When cubic In<sub>31</sub>SiN<sub>32</sub> (Pm-3m, cubic) is calculated with r²SCANh, the volume is 12.4 Å³/atom.

We ran r2SCAN on monoclinic Y<sub>3</sub>RhGa<sub>3</sub> (C2/m, monoclinic) and found that its bulk modulus is 82 GPa.

When orthorhombic La<sub>3</sub>Zn<sub>9</sub>Al<sub>2</sub> (Immm, orthorhombic) is calculated with r²SCAN+rVV10, the elongation of the equilibrium crystal shape is 1.01, the flatness of the crystal's equilibrium form is 1.067, the surface area fraction of the dominant form on the equilibrium crystal shape is 36 %, the area-averaged γ of the equilibrium crystal shape (ECS) is 1.22 J/m², the formation energy of a 5 nm nanoparticle is -0.179 eV atom⁻¹ and the ECS sphericity is 0.96.

We ran r2SCAN on PrInO3 (P63cm) and found that its ΔE<sub>f</sub> is -2.74 eV atom⁻¹.